Computed values

According to HSE06, monoclinic Ba₂SnTe₃ (space group C2/c) has a calculated band gap of 2.3 eV.

At the r²SCAN+rVV10 level, Po on the Te site (Po_Te) (site 2 of 2) in monoclinic Sn₆S₂SeTe₃ (space group C2/m) (on 1 of 9 sublattice sites) (remark: doubtful: the cell's symmetry or starting geometry may have kept it from a lower structure) shows a substitution energy of 0.4 eV.

According to HSE06, a (0001) slab of Mg₆Ir₂Rh (thickness ≈ 8 Å, indices referred to the ordered cell, Ag substituted for the outermost Mg) has a density of states within about 0.2 eV of the Fermi level of 0.447 states/eV per atom.

According to GGA-PBEsol, cubic Ti₆Ga₂C (space group Fm3̄m) has a lattice constant a of 8.102 Å, a density of 5.478 g/cm³, a mean distance to the nearest neighbour of 2.246 Å and a shortest distance between two atoms of 2.069 Å.

According to PET-OMat-S (machine-learned potential), the tetragonal Fe₂CoB₂(1 0 1) surface (space group P4/mbm) (3.8 Å thick layer) has a surface energy of 2.8 J/m².

At the OFR2 level, orthorhombic BaZn₂ (space group Imma) shows a density of states within about 0.2 eV of the Fermi level of 0.615 states/eV per atom.

At the HSE06 level, the B11 TiAg(1 0 1) surface (8.1 Å thick layer) (remark: doubtful) shows a density of states within about 0.2 eV of the Fermi level of 0.513 states/eV per atom.

At the LDA level, the tetragonal VIr₂(1 0 1) surface (space group I4₁/amd) (11.2 Å thick layer) (remark: doubtful) shows a work function of 4.5 eV.

At the HISS level, monoclinic AuCuSeS₃ (space group P2₁/m) shows a calculated widest gap near the Fermi level of 1.570 eV and a calculated gap between filled and empty levels of 1.570 eV.

According to optB88-vdW, a (100) slab of BaZn₂Sb₂ (thickness ≈ 13 Å, indices referred to the ordered cell, Cd substituted for the outermost Zn) has a density of states within about 0.2 eV of the Fermi level of 0.446 states/eV per atom.

At the PBEsol+D3(BJ) level, the (100) surface of Ga2BN2P (space group Imm2) (9.6 Å film) shows an ionization potential of 5.2 eV.

According to TASK, a (112̄0) slab of YbHg₂ (roughly 10 Å in thickness, outermost Hg sites occupied by Mg) (remark: 4f levels left out) has a calculated band gap of 0.0 eV.